We ran r²SCAN+rVV10 shifted to the HSE06 gap on C12H24B2F8Na5NdO21 in No. 155 and found that its refractive index at long wavelengths is 1.50, its electronic permittivity is 2.25, its refractive index at 589 nm is 1.51, its birefringence at long wavelengths is 0.005, its birefringence at 589 nm is 0.005 and its Abbe number is 69.

We ran r²SCAN+rVV10 on Ba3Ag2Bi4 in C2/m and found that its resistivity times mean free path along worst axis is 624 ×10⁻¹⁶ Ω m².

When Sn2La6C in No. 225 is calculated with r2SCAN meta-GGA, the electrons per atom (filled shells, La 5d) is 2.2, the band centre from the Fermi level (filled shells, La 5d) is -1.72 eV, the electrons per atom (filled shells, La 4f) is 0.2, the band centre from the Fermi level (filled shells, La 4f) is -1.48 eV, the electrons per atom (filled shells, Sn 5s) is 1.4 and the band centre from the Fermi level (filled shells, Sn 5s) is -7.16 eV.

We ran r2SCAN meta-GGA on VZrGe in No. 129 and found that its states at the Fermi level per eV per atom of its element (Zr 4d) is 0.48, its states at the Fermi level per eV per atom of its element (V 3d) is 0.72, its states at the Fermi level per eV per atom of its element (Ge 4s) is 0.003 and its states at the Fermi level per eV per atom of its element (Ge 4p) is 0.050.